DFT results

r2SCAN run on Mg5In in Cm finished: hyperbolic bandwidth = 0.00 eV, average interband ε₂ between 800 and 2500 nm = 85
r2SCAN run on Mg₃In₂Sn₃ in C2 finished: hyperbolic bandwidth = 0.00 eV, average interband ε₂ between 800 and 2500 nm = 91